At the hybrid DFT (HSE06) level, NiCu₂V₁₈P₃ (space group P3, trigonal) shows a D(E) averaged from about 0.4 eV below to about 0.4 eV above E_F of 0.740 states/eV per atom.
According to hybrid DFT (HSE06), neutral Va_Sc (14-fold site) in Sc₄O (space group Pm3̄m, cubic) (35-atom cell) has a D(E) averaged from about 0.4 eV below to about 0.4 eV above E_F of 0.964 states/eV per atom.
At the DFT (r2SCAN) level, CuMo₂Ti₃ (space group P4/mmm, tetragonal) shows a D(E) averaged from about 0.4 eV below to about 0.4 eV above E_F of 1.086 states/eV per atom.
According to revTPSS, RhPbBaGe₂ (space group Fmm2, orthorhombic) has a D(E) averaged from about 0.4 eV below to about 0.4 eV above E_F of 0.426 states/eV per atom.